formula & symmetry & case & functional & remark & E$_{form}$ [eV] \\
\hline
Mn$_{4}$C & Pm$\bar{3}$m, #221 & neutral missing manganese atom (VMn) (14-fold site), 40-atom cell, C-rich & SevenNet-l3i5 (machine-learned potential) & - & 0.52 \\
KSrRhH$_{6}$ & F$\bar{4}$3m, #216 & neutral missing hydrogen atom (VH), 36-atom cell, from the pure elements & DFT (PBEsol) & - & 1.51 \\
Sr$_{3}$PtGa$_{3}$Ge$_{2}$ & P31m, #157 & neutral missing strontium atom (VSr), 27-atom cell, from the pure elements & hybrid DFT (HSE06) & doubtful: it includes the strain energy of another functional's geometry & 2.79 \\
AgIn2Ga9 & P4/mmm & neutral Ga vacancy (site 2 of 4), 24-atom cell, from the pure elements & r²SCAN-L & doubtful: it includes the strain energy of another functional's geometry & -0.31 \\